Q: What does ωB97X-D3(BJ) give for the product complex of the gas-phase ligand exchange Ti(CH3)2Cp2 + AlCl3 → Ti(CH3)Cp2Cl + Al(CH3)Cl2 (spin singlet)?
A: The Ti–C distance (bond broken in the reaction) is 5.66 Å, the Mayer bond order of the reaction's scissile Ti–C bond is 0.00, the Al–Cl distance (bond broken in the reaction) is 2.32 Å, the Mayer bond order of the reaction's scissile Al–Cl bond is 0.57, the titanium–chlorine distance for the bond that the reaction forms is 2.46 Å and the Mayer bond order of the Ti–Cl bond formed in the reaction is 0.64.